(001)-oriented monoclinic ErLuCl$_6$ surface (C2, No. 5) / r²SCAN+rVV10 / adsorption energy of CO calculated with this run's functional -0.08 eV